Calculations on Cu5InTe (P4/mmm) with r²SCAN yield a density of states within about 0.2 eV of the Fermi level of 0.260 states/eV per atom.
With GGA-PBEsol, we obtain for LaIrAl3 (I4mm, #107) (cell parameters taken from LaIrGa3) a density of states within about 0.2 eV of the Fermi level of 0.636 states/eV per atom.
With rVV10, we obtain for SnWS4 (P2/m, #10) a density of states within about 0.2 eV of the Fermi level of 0.245 states/eV per atom, a shear modulus (Hill average) of 25.96 GPa, a Young's modulus (Hill average) of 63.96 GPa and a Poisson's ratio (Hill average) of 0.232.
Calculations on Pt3Cd (Pm-3m) with GAM yield a density of states within about 0.2 eV of the Fermi level of 1.038 states/eV per atom and a mean Fermi velocity of 3.745 10⁵ m/s.
With GGA-PBEsol, we obtain for BaAgSnSb (Cmcm) (on the lattice of BaCuSnSb) a density of states within about 0.2 eV of the Fermi level of 0.350 states/eV per atom.
Calculations on ZnRuGa (Pmmm, #47) with LAK yield a density of states within about 0.2 eV of the Fermi level of 0.570 states/eV per atom and a mean Fermi velocity of 5.040 10⁵ m/s.
Calculations on CaAuAgIn (F-43m, #216) with optB86b-vdW yield a density of states within about 0.2 eV of the Fermi level of 0.409 states/eV per atom and a mean Fermi velocity of 8.689 10⁵ m/s.
With GGA-PBEsol, we obtain for Sr4PtPd (C2/m) (on the lattice of Ba4PtPd) a density of states within about 0.2 eV of the Fermi level of 0.416 states/eV per atom.
With HSE, we obtain for WPtNi2 (I-4m2) a density of states within about 0.2 eV of the Fermi level of 0.445 states/eV per atom and a mean Fermi velocity of 4.180 10⁵ m/s.
Calculations on Bi (I4/mmm, #139) with mBEEF (remark: doubtful: it relaxed to a cell whose proportions differ from the given one's by over 8%) yield a density of states within about 0.2 eV of the Fermi level of 0.654 states/eV per atom and a mean Fermi velocity of 13.57 10⁵ m/s.
With HSE, we obtain for Pd2B (Pnnm) (-1% uniaxial strain along [001]) a density of states within about 0.2 eV of the Fermi level of 0.210 states/eV per atom, an energy relative to the unstrained cell of 0.515 meV/atom and a uniaxial stress, positive in tension of -1.719 GPa.
With WC, we obtain for BaZnIn3 (I4mm) a density of states within about 0.2 eV of the Fermi level of 0.374 states/eV per atom.